DFT results

| Compound | Space group | Functional | Drude plasma energy (in the basal plane) [eV] | Drude plasma energy (along c) [eV] | Resistivity times mean free path, ρλ (mean over directions) [10⁻¹⁶ Ω m²] | Resistivity times mean free path, ρλ (in the basal plane) [10⁻¹⁶ Ω m²] | Resistivity times mean free path, ρλ (along c) [10⁻¹⁶ Ω m²] | Poisson's ratio (Hill average) |
|---|---|---|---|---|---|---|---|---|
| TiRuAl | I4mm | r2SCAN | 2.367 | 2.213 | 33.20 | 30.91 | 39.00 | 0.273 |